Computed values

| crystal | space group | system | theory | remark | result |
|---|---|---|---|---|---|
| MgGeSn2O6 | R3 | - | HSE | - | theoretical band gap 3.00 eV |
| MnCo3 | Pmmm | - | MEAM (force field) | - | volume 11.2 Å³ per atom |
| CdSnS2 | P4mm | at 0.5 GPa | DFT-LDA | doubtful | density of states within about 0.2 eV of the Fermi level 0.231 states/eV per atom |
| BiSb$_3$Pb$_4$O$_{14}$ | R$\bar{3}$m | - | MACE-MPA-0+D3(BJ) (machine-learned potential) | without LO-TO splitting | highest zone-center phonon frequency 606 cm⁻¹ |